We ran r2SCAN+rVV10 on the etch step (*Ge)(*Si)(*SiH)SiH + H2O2(g) → (*Si)(*SiH)SiH(OH) + *Ge(OH) (H2O2 breaking the Si-Ge back bond; Ge in place of one of the site's Si neighbours) on Si(100)-(2×1), with one H on each dimer atom (1.18 nm² cell) (remark: not checked against measurements) and found that its adsorption energy before reaction (negative if bound) is -0.30 eV and its reaction energy referenced to the separated reactants is -3.68 eV.

We ran HSE06-D3(BJ)//r2SCAN+rVV10 on the reaction O-H* + SiMe3(NMe2) → O-SiMe3* + HNMe2 (first ligand exchange) on hydroxylated bixbyite Y$_{2}$O$_{3}$(111) (3.1 bridging OH nm⁻²) (slab model with a 1.94 nm² lateral cell) (remark: not checked against measurements) and found that its adsorption energy before reaction (negative if bound) is -1.01 eV, its reaction energy ΔE, separated reactants → separated products is -1.29 eV, its reaction energy to the adsorbed product state, referenced to the separated reactants, before desorption is -2.33 eV and its desorption energy of the gaseous product is 1.04 eV.

When the etch step (*O)3SiF + CH3F(g) → (*O)2SiF2 + *OCH3 (CH3F breaking the Si-O back bond) on (101)-oriented α-cristobalite SiO$_{2}$ with 4.9 single surface silanol groups per square nanometer (simulation box with 1.63 nm² in-plane area) is calculated with HSE06-D3(BJ)//r2SCAN+rVV10 with a ωB97M-V cluster correction (remark: not checked against measurements), the reactant adsorption energy (negative if bound) is -0.41 eV and the ΔE$_{rxn}$ from isolated reactants to product is 0.23 eV.

When the etch step (*N)2(*NH)SiF + HF(g) → (*N)2SiF2···*NH2 (HF adding across the Si-N back bond (to *NH); biaxially strained by +4%) on β-Si$_{3}$N$_{4}$(0001) with surface group densities of 6.0 nm⁻² for NH$_{2}$ and 6.0 nm⁻² for NH (simulation box with 1.62 nm² in-plane area) is calculated with rev-vdW-DF2//r2SCAN+rVV10 (remark: not checked against measurements), the reactant adsorption energy (negative if bound) is -0.67 eV, the ΔE$_{rxn}$ from isolated reactants to product is 0.11 eV and the E(product) − E(separated reactants) at the best site found is 0.01 eV.

When the reaction AsH2C(CH3)3(g) → AsHC(CH3)3* + H* (dissociative adsorption; AsHC(CH3)3 goes to the Si atom and H to the Ge atom) at neighbouring atoms of two dimers in one row (bare Si and bare Ge) on bare silicon (001) wafer surface, 2×1 reconstructed (slab model with a 2.36 nm² lateral cell) is calculated with HSE06-D3(BJ)//r2SCAN+rVV10 (remark: not checked against measurements), the adsorption energy before reaction (negative if bound) is -1.72 eV.

When the reaction O-H* + MoOCl4 → O-MoOCl3* + HCl (first ligand exchange) on hydroxylated HfO$_{2}$ (monoclinic) ($\bar{1}$11), 2.3 terminal + 2.3 bridging OH/nm^2 (slab model with a 1.31 nm² lateral cell) is calculated with rev-vdW-DF2//r2SCAN+rVV10 (remark: not checked against measurements), the adsorption energy before reaction (negative if bound) is -1.34 eV, the reaction energy ΔE, separated reactants → separated products is -1.32 eV, the reaction energy ΔE, separated reactants → separated products, at the most favorable site found is -1.37 eV, the reaction energy to the adsorbed product state, referenced to the separated reactants, before desorption is -1.79 eV and the desorption energy of the gaseous product is 0.48 eV.

When the reaction SiMe3(NMe2) → SiMe3* + NMe2* (dissociative adsorption) on adsorbate-free Cu$_{2}$O(111) (slab model with a 1.24 nm² lateral cell) is calculated with HSE06-D3(BJ)//r2SCAN+rVV10 (remark: not checked against measurements; the reference surface relaxed to a lower form), the adsorption energy before reaction (negative if bound) is -1.81 eV, the energy of reaction, from isolated reactants to product is -1.43 eV and the E(product, best site found) − E(separated reactants) is -0.79 eV.

When the reaction SiHCl3(g) → SiHCl2* + Cl* (dissociative adsorption; the two halves go to facing atoms of two dimer rows) at whichever two nearby dimer atoms give the lowest path (bare Ge and bare Ge) on clean Ge(001)-(2×1) surface, ε$_{xx}$ = ε$_{yy}$ = +1.5% (slab model with a 2.64 nm² lateral cell) is calculated with HSE06-D3(BJ)//r2SCAN+rVV10 (remark: not checked against measurements), the adsorption energy before reaction (negative if bound) is -0.68 eV, the energy of reaction, from isolated reactants to product is -1.43 eV and the E(product, best site found) − E(separated reactants) is -1.84 eV.

When the etch step (*C)3SiH + NF2(g) → (*C)3Si• + NHF2(g) (NF2• taking H) on 4H-SiC(0001):H (1 H per top Si) (simulation box with 0.98 nm² in-plane area) is calculated with RPBE//r2SCAN+rVV10 (remark: not checked against measurements; on the hexagonally stacked one of this polytype's two terraces), the reactant adsorption energy (negative if bound) is 0.04 eV, the overall reaction energy (isolated reactants to isolated products) is 0.56 eV, the E(adsorbed products) − E(separated reactants) is 0.59 eV and the desorption energy of the gas-phase product is -0.03 eV.

When the reaction O-Zr(NEtMe)3* + H2O → O-Zr(NEtMe)2(OH)* + HNEtMe (co-reactant's ligand exchange; following O-H* + Zr(NEtMe)4 → O-Zr(NEtMe)3* + HNEtMe; the grafted Zr is bonded to two O of the surface) on hydroxylated m-ZrO$_{2}$($\bar{1}$11) with 4.5 bridging OH groups per nm² (slab model with a 1.33 nm² lateral cell) is calculated with ωB97M-V//r2SCAN+rVV10 (remark: not checked against measurements), the adsorption energy before reaction (negative if bound) is -1.22 eV, the reaction energy ΔE, separated reactants → separated products is -0.68 eV, the reaction energy ΔE, separated reactants → separated products, at the most favorable site found is -0.81 eV, the reaction energy to the adsorbed product state, referenced to the separated reactants, before desorption is -0.89 eV and the desorption energy of the gaseous product is 0.20 eV.

We ran rev-vdW-DF2//r2SCAN+rVV10 on the etch step *ZnF + HF(g) → *ZnF-F + H (on 1 O) (HF splitting its H-F bond; once the site has reacted with 1 HF) on pristine amorphous InGaZnO$_{4}$ (at a site with one Zn that starts bonded to F at 1.96, O at 1.96, O at 1.98 and O at 2.04 Å, 1.16 nm² cell) (remark: not checked against measurements; one patch of a glass that a learned potential made; the reference surface relaxed to a lower form) and found that its reactant adsorption energy (negative if bound) is -0.83 eV and its ΔE$_{rxn}$ from isolated reactants to product is -0.74 eV.

When the reaction GaCl3(g) + H* → GaCl2* + HCl(g) (exchange with a surface group; the molecule's Cl atom bonds to the surface group's H atom, and the rest of the molecule stays on the surface) at a surface Ga atom on H-covered GaN(0001) (H on three top atoms in four, 1.05 nm² cell) is calculated with ωB97M-V//r2SCAN+rVV10 (remark: not checked against measurements), the adsorption energy before reaction (negative if bound) is -1.63 eV, the reaction energy ΔE, separated reactants → separated products is -0.95 eV, the reaction energy to the adsorbed product state, referenced to the separated reactants, before desorption is -1.13 eV and the desorption energy of the gaseous product is 0.18 eV.

When the reaction O-H* + ZrCl4 → O-ZrCl3* + HCl (first ligand exchange) on hydroxyl-covered α-Al$_{2}$O$_{3}$(0001) surface bearing 15.3 bridging OH groups nm⁻² (slab model with a 1.37 nm² lateral cell) is calculated with ωB97M-V//r2SCAN+rVV10 (remark: not checked against measurements), the adsorption energy before reaction (negative if bound) is -2.87 eV and the reaction energy ΔE, separated reactants → separated products, at the most favorable site found is -2.01 eV.

When the reaction Ge2H6(g) → GeH3* + GeH3* (dissociative adsorption; GeH3 goes to the Ge atom and GeH3 to the Si atom) at the two atoms of one dimer (bare Si and bare Ge) on pseudomorphic Si$_{0.75}$Ge$_{0.25}$(001)-2×1 on the Si lattice (−1.0% strain), with co-adsorbed H on sites surrounding the reaction site (slab model with a 2.36 nm² lateral cell) is calculated with r2SCAN+rVV10 (remark: not checked against measurements; one random arrangement of the alloy), the adsorption energy before reaction (negative if bound) is -0.59 eV and the E(product, best site found) − E(separated reactants) is -2.39 eV.

When the reaction CBr4(g) → CBr3* + Br* (dissociative adsorption; CBr3 goes to the As atom and Br to the Ga atom) at two bonded surface atoms (bare Ga and bare As) on bare GaAs(110) surface (slab model with a 1.35 nm² lateral cell) is calculated with HSE06-D3(BJ)//r2SCAN+rVV10 (remark: not checked against measurements), the adsorption energy before reaction (negative if bound) is -0.85 eV and the energy of reaction, from isolated reactants to product is -2.69 eV.